First-principles data

YHf3N5 [Cmcm] by r²SCAN => theoretical bandgap 0.1 eV
Fe3WC [No. 123] by r²SCAN => bulk modulus 235 GPa
VMo3N4 [P63mc] by GGA-PBEsol => bulk modulus 364 GPa
Ag2SiO3(100) slab [No. 36] by r²SCAN => ionisation energy 5.9 eV
NbRuSr2O6 [No. 190] by r²SCAN => E_form -2.7 eV/atom
Li4O3 [No. 70] by r²SCAN => mean atomic volume 8 Å^3/atom
AcKGe [No. 62] by r²SCAN => mean atomic volume 37 Å^3/atom
InNiPt2 [No. 123] by r²SCAN => E_form -0.3 eV/atom